Simulation summary

| formula | symmetry | method | remark | shortest bond length from K to its first coordination sphere [Å] | longest K bond length in the first coordination shell [Å] |
|---|---|---|---|---|---|
| KFeSe2 | C2/c | PBE | not the ground state | 3.477 | 3.582 |
| AgCuK4P2 | No. 12 | PBEsol | - | 3.308 | 4.055 |
| GaK2Li3O4 | No. 14 | PBE | - | 2.732 | 3.089 |